Simulation summary

OsGa3 in P42/mnm, #136 / DD-r²SCANH with spin-orbit coupling / calculated energy band gap: 1.14 eV
Ba2Fe2OS2F2 in I4/mmm, #139 / HSE06 / calculated minimum vertical gap between the valence and conduction bands: 3.20 eV
AlB2-type niobium diboride / r²SCAN / G: 210 GPa / E-modulus: 510 GPa; vs lab value: Young's modulus 637 GPa (ε, AlB2 type)
CsLuS2 in P63/mmc / r²SCAN / lattice thermal conductivity along the a axis at 300 K from the Boltzmann transport equation with r2SCAN: 4.55 W m-1 K-1 / lattice contribution to the thermal conductivity along b at 300 K (Boltzmann transport, r2SCAN meta-GGA): 4.55 W m-1 K-1 / r2SCAN BTE lattice thermal conductivity along c at 300 K: 2.46 W m-1 K-1 / mean free path above which phonons carry half of the heat at 300 K (Boltzmann transport, r²SCAN): 25.4 nm / r2SCAN-BTE orientationally averaged lattice thermal conductivity at 300 K in the isotopically pure limit: 3.86 W m-1 K-1 / proportion of heat-carrying phonon scattering due to four-phonon interactions in an r2SCAN BTE calculation at 300 K: 11.3 %
CaCuSF in P4/nmm, #129 / HSE06 / calculated minimum vertical gap between the valence and conduction bands: 2.91 eV
Sc3Pt2In3 in Cmcm / r²SCAN, for the best-conducting or the mean polarisation (remark: above a zero of ε1 at 1.57 eV that is too damped to count) / ħω_p of the lowest plasmon (most conductive polarisation or polarisation average): 12.86 eV
Mg2HgS3 in Fdd2, #43 / r²SCAN+rVV10 / compression modulus: 61 GPa
Sr-hardystonite (strontium zinc silicate) / r²SCAN0, of the electrons alone, at long wavelengths / optical birefringence: 0.007 / index of refraction: 1.634